Calculated properties

Crystal & Case & Theory & Remark & Trap energy E$_{T}$ − E$_{V}$ for the 0/-1 transition, with respect to the a-Al$_{2}$O$_{3}$ valence band [eV] \\
\hline
near-interfacial V_O defect with one F atom added, a-Al$_{2}$O$_{3}$ on a-SiO$_{2}$ & a-Al$_{2}$O$_{3}$ side of interface 1, d = 0.6 Å & HISS & one site in one model; a metastable level in HSE06; includes a wider rearrangement of the stack; the same calculation in HSE06 missed its lab check & 4.41 \\